Computed values

C12H15BN2 (space group #11) | r²SCAN with spin–orbit coupling | valence spin splitting 0.00 meV | valence spin splitting coefficient α 0.00 eV Å | conduction spin splitting 0.00 meV | conduction spin splitting coefficient α 0.00 eV Å
Sn2OF2 (space group C2/m) | r²SCAN with spin–orbit coupling | valence spin splitting 0.00 meV | valence spin splitting coefficient α 0.00 eV Å | conduction spin splitting 0.00 meV | conduction spin splitting coefficient α 0.00 eV Å
Cs2HgGeS4 (space group #5) | r²SCAN with spin–orbit coupling | valence spin splitting 24 meV | conduction spin splitting 0.00 meV
K2PdTeS (space group #44) | r²SCAN with spin–orbit coupling | valence spin splitting 130 meV | conduction spin splitting 110 meV
Sr4Nb2O9 (space group C2/c) | r²SCAN with spin–orbit coupling | valence spin splitting 0.00 meV | valence spin splitting coefficient α 0.00 eV Å | conduction spin splitting 0.00 meV | conduction spin splitting coefficient α 0.00 eV Å
RbAs2F7 (space group #1) | r²SCAN with spin–orbit coupling | valence spin splitting 0.00 meV | conduction spin splitting 1 meV | conduction spin splitting coefficient α 0.08 eV Å
Rb2NaBiBr6 (space group #14) | r²SCAN with spin–orbit coupling | valence spin splitting 0.00 meV | valence spin splitting coefficient α 0.00 eV Å | conduction spin splitting 0.00 meV | conduction spin splitting coefficient α 0.00 eV Å
CH7N3O4S (space group #14) | r²SCAN with spin–orbit coupling | valence spin splitting 0.00 meV | valence spin splitting coefficient α 0.00 eV Å | conduction spin splitting 0.00 meV | conduction spin splitting coefficient α 0.00 eV Å
C5H8NO4Tl (space group #4) | r²SCAN with spin–orbit coupling | valence spin splitting 6 meV | valence spin splitting coefficient α 0.12 eV Å | conduction spin splitting 0.00 meV | conduction spin splitting coefficient α 0.08 eV Å
Ba6PN2F3 (space group #12) | r²SCAN with spin–orbit coupling | valence spin splitting 0.00 meV | valence spin splitting coefficient α 0.00 eV Å | conduction spin splitting 0.00 meV | conduction spin splitting coefficient α 0.00 eV Å
Zr3O3N2 (space group #36) | r²SCAN with spin–orbit coupling | valence spin splitting 5 meV | conduction spin splitting 5 meV
MgZnTe2 (space group #8) | r²SCAN with spin–orbit coupling | valence spin splitting 0.00 meV | valence spin splitting coefficient α 0.12 eV Å | conduction spin splitting 0.00 meV | conduction spin splitting coefficient α 0.10 eV Å
TlMgScCl6 (space group P-31c) | r²SCAN with spin–orbit coupling | valence spin splitting 0.00 meV | valence spin splitting coefficient α 0.00 eV Å | conduction spin splitting 0.00 meV | conduction spin splitting coefficient α 0.00 eV Å
K5CuAs2 (space group R-3m) | r²SCAN with spin–orbit coupling | valence spin splitting 0.00 meV | valence spin splitting coefficient α 0.00 eV Å | conduction spin splitting 0.00 meV | conduction spin splitting coefficient α 0.00 eV Å
MoO2 (space group #160) | r²SCAN with spin–orbit coupling | valence spin splitting 0.00 meV | conduction spin splitting 5 meV
Rb2UZrO6 (space group #225) | r²SCAN with spin–orbit coupling | valence spin splitting 0.00 meV | valence spin splitting coefficient α 0.00 eV Å | conduction spin splitting 0.00 meV | conduction spin splitting coefficient α 0.00 eV Å